First-principles data

Formula & System & Theory & Remark & Result \\
\hline
bare Mo(110) & ordered monolayer of the thiol C2H6S (R-SH → RS* + ½ H2, R = ethyl), 4.09 molecules per nm², 2 per cell & optB88-vdW on rev-vdW-DF2 geometries & not checked against measurements & ΔE_rxn per molecule (vs uncoated surface + gas, negative if favourable) -2.57 eV \\
clean Ag(111) & ordered monolayer of the thiol C6H5F9S (R-SH → RS* + ½ H2, R = 1H,1H,2H,2H-perfluorohexyl), coverage 2.32 molecules nm⁻², 1 per surface cell & rev-vdW-DF2 & not checked against measurements; without the metal adatoms that real thiolates bind & ΔE_rxn per molecule (vs uncoated surface + gas, negative if favourable) -1.14 eV; energy change per unit area on reaction of the gas with the uncoated surface (negative if energy is released) -2.6 eV/nm² \\
bare (111) surface of Cu₂O & ordered monolayer of the thiol C12H26S (R-SH → RS* + H*, R = dodecyl, H* on a surface anion), coverage 4.84 molecules nm⁻², 3 per surface cell & BEEF-vdW on rev-vdW-DF2 geometries & not checked against measurements; a non-stoichiometric surface may be more stable; the molecules pull a cation off the surface, and may etch it & ΔE_rxn per molecule (vs uncoated surface + gas, negative if favourable) -2.13 eV \\
bare m-WO₃(001) surface & ordered monolayer of the thiol C11H22S (R-SH → RS* + H*, R = undec-10-enyl, H* on a surface anion), coverage 3.69 molecules nm⁻², 2 per surface cell & BEEF-vdW on rev-vdW-DF2 geometries & not checked against measurements; protons moved, so the layer isn't quite the equation's product & ΔE_rxn per molecule (vs uncoated surface + gas, negative if favourable) -1.20 eV \\